Simulation summary

crystal & case & theory & remark & C_Q(¹⁷O) [MHz] \\
\hline
low-density a-InGaZnO₄ (ρ = 5.24 g/cm³) & O atom (bonded to 4 In; 3.98 Å from the defect) at an O vacancy holding one H (charge -1; as H on metal; the missing O was bonded to 2 In and 2 Zn; nearest metals In at 1.7 Å, Zn at 1.8 Å, In at 2.1 Å, Zn at 2.3 Å and Ga at 3.4 Å) & HSE06 on r2SCAN geometries & such values missed their lab check; a learned potential made the glass; it may ionize in a larger cell; metals trap two of the electrons, and in HSE06 such forms are almost never as stable as charge +1 & -2.46 \\